{"formula": "non-crystalline Sb₄₀Se₃₄Te₂₆", "xc": "r2SCAN+rVV10", "remark": "a learned potential made the glass", "material density [g/cm³]": 5.494, "modulus of elasticity in tension [GPa]": 18.919, "average coordination number": 2.612, "mean nearest-neighbour bond distance [Å]": 2.756, "formation energy E_f [eV atom⁻¹]": -0.110}
{"formula": "non-crystalline Zn₀.₆₁In₀.₃₃W₀.₀₆O₁.₂₈₅", "xc": "r2SCAN+rVV10", "remark": "a learned potential made the glass", "material density [g/cm³]": 6.244, "modulus of elasticity in tension [GPa]": 95.079, "average cation coordination number": 4.727, "mean nearest-neighbour bond distance [Å]": 2.044, "formation energy E_f [eV atom⁻¹]": -1.700}
{"formula": "non-crystalline Ge₂₆Se₇₄", "xc": "r2SCAN+rVV10", "remark": "a learned potential made the glass", "material density [g/cm³]": 4.145, "modulus of elasticity in tension [GPa]": 13.392, "average coordination number": 2.520, "mean nearest-neighbour bond distance [Å]": 2.375, "formation energy E_f [eV atom⁻¹]": -0.152}
{"formula": "non-crystalline Sn₀.₆₂In₀.₂₇Al₀.₁₁O₁.₈₁", "xc": "r2SCAN+rVV10", "remark": "a learned potential made the glass", "material density [g/cm³]": 6.36}
{"formula": "non-crystalline Nb₀.₃₅Ti₀.₀₇Te₀.₅₈O₂.₁₇₅", "xc": "r2SCAN+rVV10", "remark": "a learned potential made the glass", "material density [g/cm³]": 5.15}
{"formula": "non-crystalline Al₀.₄₅Y₀.₃Si₀.₂₅O₁.₆₂₅", "xc": "r2SCAN+rVV10", "remark": "a learned potential made the glass", "material density [g/cm³]": 3.63}
{"formula": "amorphous Zr51Al30Y19 oxide", "xc": "r2SCAN+rVV10", "remark": "a learned potential made the glass", "material density [g/cm³]": 4.86}
{"formula": "amorphous Si6Se94", "xc": "r2SCAN+rVV10", "remark": "a learned potential made the glass", "material density [g/cm³]": 4.06}
{"formula": "non-crystalline Hf₀.₆₈Lu₀.₃₂O₁.₈₄", "xc": "r2SCAN+rVV10", "remark": "a learned potential made the glass", "material density [g/cm³]": 9.434, "modulus of elasticity in tension [GPa]": 132.631, "average cation coordination number": 6.288, "mean nearest-neighbour bond distance [Å]": 2.147, "formation energy E_f [eV atom⁻¹]": -3.749}
{"formula": "a-Co₅Fe₆₅P₁₈Zr₁₂", "xc": "r2SCAN", "remark": "a learned potential made the glass", "material density [g/cm³]": 7.08}
{"formula": "non-crystalline Si₀.₆₂Al₀.₂K₀.₁₃Zr₀.₀₅O₁.₇₀₅", "xc": "r2SCAN+rVV10", "remark": "a learned potential made the glass", "material density [g/cm³]": 2.421, "modulus of elasticity in tension [GPa]": 61.411, "average cation coordination number": 4.565, "mean nearest-neighbour bond distance [Å]": 1.979, "formation energy E_f [eV atom⁻¹]": -3.011}
{"formula": "a-B₁₆Co₆₉Fe₁₅", "xc": "r2SCAN", "remark": "a learned potential made the glass", "material density [g/cm³]": 8.27}